First-principles data

BeS (beryllium sulfide) in R3m, #160, (0001) slab
functional: r2SCAN
remark: may be polar
surface energy: 0.91 J/m²

BeIn2S4 in Pc, #7, Cd_In center
functional: the study of a defect (r²SCAN+rVV10, along one configuration coordinate)
room-temperature width of the acceptor's emission band: 0.42 eV
defect's Huang-Rhys factor: 19.2